PBEsol predicts that a phosphorus dopant on a boron site in cubic boron arsenide (neutral) (remark: rough, as its electronic state depends on the k-points; the force constants are rough) has a stretching force constant between P and As (the 4 nearest As) of 6.7 eV/Å².